Sn3Au11Pd10 in P4mm was studied in r2SCAN, where its states at Fermi level with spin-orbit coupling equals 0.22 per eV per atom.